{"compound": "CaNi4Si2", "space_group": "P4_2/mnm, tetragonal", "system": "(001) surface, thickness t = 7.2 Å", "method": "SCAN+rVV10", "remark": "doubtful: it includes the strain energy of another functional's geometry", "surface energy [J/m²]": 2.2}